Calculated properties

| Crystal | Case | Functional | Remark | Result |
|---|---|---|---|---|
| a-InGaZnO (In:Ga:Zn = 2:1:2) | In atom (bonded to 5 O; to 4 O without the defect; 3.21 Å from the defect) at an O vacancy (charge +2; the missing O was bonded to 3 In and 1 Zn; nearest metals Zn at 2.0 Å, In at 2.2 Å, In at 2.6 Å, Zn at 2.8 Å and In at 3.2 Å) | LAK on r2SCAN geometries | such values missed their lab check, which had only other elements; a learned potential made the glass | quadrupole coupling C_Q of ¹¹⁵In -199 MHz |
| Ru on the W site at the coincidence interface between tetragonal WSi2(110) and N-terminated TiN(111) | 1 solute per 0.71 nm², 4:9 surface unit cell match, twist angle 0.2°, TiN strain 1.2% and 0.4% | r2SCAN meta-GGA | not checked against measurements; an idealized interface, with no sites tried inside the TiN; the fracture surfaces are metastable | free-surface segregation energy from a substitutional site in bulk WSi2 (negative if bound) (solute on the WSi2 fracture surface) -1.74 eV |